First-principles data

[PET-OMAD-S+D3(BJ) (machine-learned potential)] Na3VAs2Cl2 (No. 42), at 0.5 GPa: V/N = 21.5 Å3/atom